r²SCAN gives ordered Sr<sub>0.75</sub>Ba<sub>0.25</sub>S in Pm-3m a volume of 29 Å3/atom.

MACE-MPA-0 (machine-learned potential) predicts that N4 Si1 Sn1 Zn2 in I-4 (-2% (001) biaxial strain) has a volume of 12 Å3/atom.

PET-OMAD-S (machine-learned potential) predicts that H6 K1 Rh1 Sr1 in F-43m (+1% (110) biaxial strain) has a volume of 13 Å3/atom.

PET-OMat-S (machine-learned potential) gives Ba1 Ca1 Fe1 in P2<sub>1</sub>/m a volume of 36 Å3/atom.

HSE gives Sc3As2S in P-3m1 (+2.4% biaxial strain in the (0001) plane) a volume of 20 Å3/atom.

MACE-MPA-0+D3(BJ) (machine-learned potential) gives ScSb3Se4TeS in Pm a volume of 26 Å3/atom.

HSE gives C1 N2 Ta6 in P-31m a volume of 13 Å3/atom.

CAM-B3LYP gives RbMgH2F in P4/mmm a volume of 14 Å3/atom.

HSE predicts that Ag1 Nb8 in I4/mmm has a volume of 18 Å3/atom.

GGA-PBEsol predicts that As1 Br2 Ca3 Cl1 in P4/mmm has a volume of 28 Å3/atom.

PBEsol+D3(BJ) gives Mg3SSe2 in Immm a volume of 19 Å3/atom.

HSE predicts that Ag2GeTe2S in Cmc21 has a volume of 28 Å3/atom.